DFT results

Q: What does PBEsol give for diffusion of the Al self-interstitial along the Σ7 (321)[-111] symmetric tilt grain boundary in CsCl-type NiAl (remark: not checked against measurements; the defect's lowest form includes an antisite, and might come apart)?
A: The defect formation energy at the boundary minus that of the same defect in bulk NiAl is -3.92 eV.

Q: What does PBEsol give for diffusion of the Al vacancy along the coincidence interface of NiAl(110) with bcc Ta(110) (2:3 interface supercell, azimuthal rotation 0°, misfit strain of 0.1% and 0.1% taken up by Ta) (remark: the same calculation in r2SCAN missed its lab check; an idealized interface)?
A: The defect formation energy at the boundary minus that of the same defect in bulk NiAl is -0.26 eV.